First-principles data

formula  space group  functional  remark  result  experiment
Ga4TeSe2S  P3m1  MACE-MPA-0+D3(BJ) (machine-learned potential)  -  VRH shear modulus G 16.87 GPa; Hill Young's modulus E_H 42.84 GPa; elastic tensor component C11 70.65 GPa; elastic tensor component C12 20.37 GPa; elastic tensor component C13 13.49 GPa; elastic tensor component C33 48.91 GPa  -
rhombohedral In3Ga2N4As  R3m  MACE-MPA-0 (machine-learned potential)  -  VRH shear modulus G 41.24 GPa; Hill Young's modulus E_H 108.3 GPa; elastic tensor component C11 158.1 GPa; elastic tensor component C12 67.15 GPa; elastic tensor component C13 61.46 GPa; elastic tensor component C33 173.6 GPa  -
hexagonal Au4MgGe  P-6m2  SevenNet-l3i5 (machine-learned potential)  -  VRH shear modulus G 5.13 GPa; Hill Young's modulus E_H 15.14 GPa; elastic tensor component C11 113.5 GPa; elastic tensor component C12 104.0 GPa; elastic tensor component C13 85.94 GPa; elastic tensor component C33 116.0 GPa  -
tetragonal CSi2  I-4m2  GFN1-xTB (tight binding)  -  VRH shear modulus G 88.45 GPa; Hill Young's modulus E_H 222.2 GPa; elastic tensor component C11 285.0 GPa; elastic tensor component C12 61.76 GPa; elastic tensor component C13 109.3 GPa; elastic tensor component C33 235.9 GPa  -
cubic KCdF3  Pm-3m  DFT (PBEsol)  -  VRH shear modulus G 21.95 GPa; Hill Young's modulus E_H 59.07 GPa; elastic tensor component C11 122.2 GPa; elastic tensor component C12 34.40 GPa; elastic tensor component C44 13.26 GPa  -
orthorhombic Mo7CrN8  Pmm2  MACE-MPA-0 (machine-learned potential)  -  VRH shear modulus G 203.1 GPa; Hill Young's modulus E_H 521.7 GPa; ν_H 0.284; longitudinal acoustic velocity (polycrystalline average) 8.704 km s⁻¹; polycrystalline transverse sound velocity 4.778 km s⁻¹; Debye temperature Θ_D from the average sound velocity 742.3 K  -
tetragonal ordered Sn0.5Si0.5O2  I-4m2  rigid-ion Morse (force field)  -  VRH shear modulus G 39.22 GPa; Hill Young's modulus E_H 110.7 GPa; elastic tensor component C11 335.6 GPa; elastic tensor component C12 148.2 GPa; elastic tensor component C13 157.2 GPa; elastic tensor component C33 269.8 GPa  -
LiLaSn2O6  Fm-3m  DFT (PBE)  -  VRH shear modulus G 80.10 GPa; Hill Young's modulus E_H 204.7 GPa; elastic tensor component C11 293.9 GPa; elastic tensor component C12 82.91 GPa; elastic tensor component C44 66.55 GPa  -
rhombohedral ordered In0.5Ga0.5Se  R3m  PET-OMat-S+D3(BJ) (machine-learned potential)  -  VRH shear modulus G 17.41 GPa; Hill Young's modulus E_H 43.84 GPa; elastic tensor component C11 74.04 GPa; elastic tensor component C12 23.10 GPa; elastic tensor component C13 11.50 GPa; elastic tensor component C33 44.47 GPa  -
tetragonal GeS2  I-42d  DFT (LDA)  -  VRH shear modulus G 18.16 GPa; Hill Young's modulus E_H 44.85 GPa; elastic tensor component C11 51.21 GPa; elastic tensor component C12 1.12 GPa; elastic tensor component C13 33.25 GPa  GeS2 (amorphous): shear modulus 6.06 GPa (glass, listed for glass transition range), Young's modulus 20 GPa
monoclinic YSc3Al2N6  Cm  PET-MAD-S 1.6 (machine-learned potential)  -  VRH shear modulus G 114.4 GPa; Hill Young's modulus E_H 276.4 GPa; ν_H 0.208; longitudinal acoustic velocity (polycrystalline average) 8.399 km s⁻¹; polycrystalline transverse sound velocity 5.098 km s⁻¹; Debye temperature Θ_D from the average sound velocity 745.7 K  -
monoclinic CdNiSi2O6  C2/c  PET-OMat-S (machine-learned potential)  -  VRH shear modulus G 52.76 GPa; Hill Young's modulus E_H 133.8 GPa; ν_H 0.268; longitudinal acoustic velocity (polycrystalline average) 5.982 km s⁻¹; polycrystalline transverse sound velocity 3.366 km s⁻¹; Debye temperature Θ_D from the average sound velocity 493.6 K  -
monoclinic Mg2GeSiN4  P21  PET-OMAD-S (machine-learned potential)  -  VRH shear modulus G 91.47 GPa; Hill Young's modulus E_H 230.9 GPa  -
Ga4PAs2Sb  Cm  DFT (PBEsol)  doubtful  VRH shear modulus G 40.00 GPa; Hill Young's modulus E_H 99.58 GPa; ν_H 0.245; H_V (empirical estimate) 6.040 GPa; longitudinal acoustic velocity (polycrystalline average) 4.789 km s⁻¹; polycrystalline transverse sound velocity 2.784 km s⁻¹  -
monoclinic Ga3AlSbAs3  Cm  PET-OMAD-S (machine-learned potential)  -  VRH shear modulus G 34.93 GPa; Hill Young's modulus E_H 87.77 GPa; ν_H 0.257; H_V (empirical estimate) 5.274 GPa; longitudinal acoustic velocity (polycrystalline average) 4.615 km s⁻¹; polycrystalline transverse sound velocity 2.641 km s⁻¹  -
CuAu-type In0.5Ga0.5P  -  GFN1-xTB (tight binding)  -  VRH shear modulus G 32.28 GPa; Hill Young's modulus E_H 84.28 GPa; elastic tensor component C11 120.8 GPa; elastic tensor component C12 38.40 GPa; elastic tensor component C13 57.20 GPa; elastic tensor component C33 102.8 GPa  -